Calculated properties

1. HP2-silicon(IV) sulfide, Au-on-Si substitution (site 3 of 3), substitution level 1/12: DFT (PBEsol) total spin moment per cell 1 Bohr magnetons, highest spin magnetic moment among all atomic sites 0.176 Bohr magnetons
2. InFeB2O6 (R-3, No. 148), Hg-on-In substitution, substitution level 1/7: DFT (PBEsol) (remark: not the ground state) total spin moment per cell 34 Bohr magnetons, highest spin magnetic moment among all atomic sites 3.973 Bohr magnetons